Q: What does r2SCAN give for HfZrAg (I4mm, #107)?
A: The lattice constant a is 3.234 Å, the lattice constant c is 11.98 Å, the density is 10.01 g/cm³, the mean distance to the nearest neighbour is 2.999 Å and the shortest distance between two atoms is 2.970 Å.

Q: What does optB88-vdW give for the (010) surface of Ti2N2S (Cmc21) (5.9 Å film)?
A: The electron affinity is 4.04 eV.

Task: estimate the r2SCAN+rVV10 result for AuN₂Te (P-1, #2) (remark: doubtful).
Answer: hole mass (harmonic mean over directions) 1.905 m_e

Q: What does PET-OMat-S (machine-learned potential) give for the (11-20) surface of KCrS2 (P-3m1) (3.6 Å film)?
A: The surface energy is 0.33 J/m2.

Q: What does r2SCAN+rVV10 give for laitakarite (Bi₄Se₃) (R-3m, #166)?
A: The lattice constant a is 4.275 Å and the lattice constant c is 40.59 Å.
Measurements on it find a = 4.27, c = 39.97 Å (laitakarite type).

Task: estimate the r2SCAN-L result for a neutral Cs vacancy in Cs2Ag2HfSe4 (C222) (36-atom cell, from the pure elements) (remark: doubtful: it includes the strain energy of another functional's geometry).
Answer: defect formation energy 3.25 eV

Q: What does BEEF-vdW give for the (010) surface plane of V₅Cu (Cmmm, #65) (film thickness 12.0 Å)?
A: The work function is 4.87 eV.

Q: What does PBE0 give for ADP (H₆PNO₄) (I-42d, #122)?
A: The calculated widest gap near the Fermi level is 8.266 eV and the calculated gap between filled and empty levels is 8.266 eV.
As measured, H6PNO4 (I-42d) has an optical gap of 6.8 eV (approximate one-photon absorption edge).